Experimentally, the interface of Ge with CdS has a valence band offset of 1.75 eV (Ge's edge is the higher, Ge overlayer on f substrate, photoemission) and a conduction band offset of 0 eV (in size, amorphous Ge on cleaved CdS, photoemission). At the r2SCAN+rVV10 with HSE06 band edges level, Ge(100) covered by cubic CdS(110), fit 2 shows a valence offset (film less substrate) of -1.83 eV and a conduction offset (film less substrate) of -0.393 eV.

According to r2SCAN+rVV10, CaCl2(010) on top of Cu2CdSiS4(110) has a work of separation of 0.261 J/m², a shortest distance across of 2.64 Å and an interface dipole of 0.531 eV.

At the r2SCAN+rVV10 with HSE06 band edges level, CsICl2(01-12) covered by NaH(100) shows a valence offset (film less substrate) of 1.52 eV and a conduction offset (film less substrate) of 3.21 eV.

According to r2SCAN+rVV10 with HSE06 band edges, NdBO3(011) covered by monoclinic Ga2O3(100) (remark: 4f levels left out) has a valence offset (film less substrate) of -0.944 eV and a conduction offset (film less substrate) of -3.20 eV.

According to r2SCAN+rVV10, Mo(110) on top of Lu(0001), fit 2 has a work of separation of 3.82 J/m², a shortest distance across of 2.77 Å and a contact potential of 1.22 eV.

According to r2SCAN+rVV10, BaSnO3(100) on top of UO3(100) has a work of separation of 1.40 J/m², a shortest distance across of 2.20 Å and an interface dipole of -3.40 eV.

At the r2SCAN+rVV10 level, TmOI(001) on top of WSe2(0001) shows a work of separation of 0.255 J/m², a shortest distance across of 3.90 Å and an interface dipole of -0.0908 eV.

At the r2SCAN+rVV10 with HSE06 band edges level, a Ru(10-10)/Ba2ZnBi2(110) Schottky contact (remark: this method failed a lab check: a barrier's change between two metals on one substrate) shows an electron barrier of 0.0427 eV and a hole barrier of -0.0108 eV.

According to r2SCAN+rVV10 with HSE06 band edges, R-3m PtCoO2(01-12) on P21/c HfO2(11-1) (remark: this method failed a lab check: a barrier's change between two metals on one substrate) has an electron barrier of 2.61 eV and a hole barrier of 3.05 eV.

At the r2SCAN+rVV10 level, Nd2O2S(0001) on top of WS2(0001) shows a work of separation of 0.411 J/m², a shortest distance across of 2.91 Å and an interface dipole of -0.0210 eV.

According to r2SCAN+rVV10 with HSE06 band edges, Lu2Sn2O7(110) covered by YAlO3(100) has a valence offset (film less substrate) of -0.238 eV and a conduction offset (film less substrate) of 2.67 eV.

At the r2SCAN+rVV10 with HSE06 band edges level, Fm-3m HoAs(100) on Pm-3m ScF3(110), fit 2 (remark: this method failed a lab check: a barrier's change between two metals on one substrate; 4f levels left out) shows an electron barrier of 2.07 eV and a hole barrier of 6.72 eV.